Computed values

At the r2SCAN meta-GGA level, Sr2TaO3N (space group Immm) shows an energy above hull of 46 meV/atom, a cohesive energy of 6.30 eV/atom, a density of 6.76 g/cm³ and a formation energy with spin-orbit coupling of -2.747 eV/atom. At the r²SCAN+rVV10 level, InLaBa$_2$Te$_5$ (space group Cmc2$_1$) shows an energy above hull of 0.0 meV/atom, a cohesive energy of 4.26 eV/atom, a density of 5.75 g/cm³ and a formation energy with spin-orbit coupling of -1.603 eV/atom.